Simulation summary

[CCSD(T)//PBE0-D3(BJ)] gas-phase reaction TeMeEt → TeMe + Et (remark: spin-orbit coupling is treated only roughly): bond dissociation enthalpy (BDE) at 298 K = 215.0 kJ mol⁻¹
[DFT-r2SCAN] underdense amorphous InGaZnO4 of density 4.75 g/cm³, O atom (bonded to 1 In and 2 Ga; 2.97 Å from the defect) at an O vacancy holding one H (charge -1; as H on metal; the missing O was bonded to 3 In; nearest metals In at 2.0 Å, In at 2.2 Å, In at 2.3 Å, Ga at 3.2 Å and Zn at 3.6 Å) (remark: not checked against measurements; a learned potential made the glass; it may ionize in a larger cell; metals trap two of the electrons, and in HSE06 such forms are almost never as stable as charge +1; without the cell's charged background, about 0.2 eV higher per unit of positive charge; with the core hole its sign may differ): initial-state O 1s core-level binding energy shift relative to the O average in the defect-free film = 0.08 eV, change in the atom's initial-state O 1s binding energy on introducing the defect = -0.37 eV
[DFT-HSE06] silicon-doped Hf0.5Zr0.5O2, monoclinic P21/c polymorph, 3.12% cation-site doping, stress-free, Zr16Hf15SiO64 SQS supercell, one configuration (remark: not checked against measurements): minimum pseudocubic lattice parameter = 5.126 Å, intermediate pseudocubic lattice constant = 5.157 Å, longest pseudocubic lattice constant = 5.332 Å
[rev-vdW-DF2//r²SCAN+rVV10] Si(110):H, one H on each top Si atom, after substituting Cl for 4.8 H per nm², 1.25 nm² surface cell (remark: r2SCAN+rVV10 missed its lab check on level shifts): change in vacuum level on surface modification, aligned to the potential in the slab interior = 0.78 eV